Calculated properties

Crystal & Case & Functional & Remark & Result \\
\hline
2×1-reconstructed Ge(100) slab with both atoms of every dimer singly H-terminated & surface Ge atom (bonded to H and 2 Ge, and to Cl of the adsorbate; level with the adsorbate-free surface's top heavy atom; one of 2 alike) beside reacted Cl2 (split into 2 × Cl (on Ge)), surface coverage 0.78 nm⁻² & PBEsol ΔSCF on r²SCAN+rVV10 geometries & a 3p hole stands in for the 3d one; other products may be lower & Ge 3d5/2 binding energy (referenced to the vacuum level of the adsorbate-free surface, calibrated to one measured line) 34.36 eV; Ge 3d5/2 core-level shift with respect to the substrate line 0.65 eV \\
bare Si$_{0.5}$Ge$_{0.5}$(100) in the p(2×2) buckled-dimer reconstruction & surface Ge atom (bonded to 3 Si, and to B of the adsorbate; 0.4 Å below the adsorbate-free surface's top heavy atom) beside reacted BCl3 (split into BCl2 (on Ge) and Cl (on Si)), surface coverage 0.82 nm⁻² & HSE06 ΔSCF on r²SCAN+rVV10 geometries & its lab check passed, but had no case like this; one random arrangement of the alloy; a 3p hole stands in for the 3d one; other products may be lower & Ge 3d5/2 binding energy (referenced to the vacuum level of the adsorbate-free surface, calibrated to one measured line) 34.06 eV; Ge 3d5/2 core-level shift with respect to the substrate line 0.12 eV \\
pristine Pt(111) & Ge atom (in GeH3; bonded to 3 H, and to Pt of the surface) of the adsorbed product of the step GeH4 → GeH3* + H*, surface coverage 0.94 nm⁻² & r²SCAN ΔSCF on r²SCAN+rVV10 geometries & its lab check passed, but had no case like this; the program warned about the relaxation's electronic state; a 3p hole stands in for the 3d one; the product may have lower forms & Ge 3d5/2 core-level binding energy relative to E$_{F}$ (calibrated against one experimental peak) 28.81 eV \\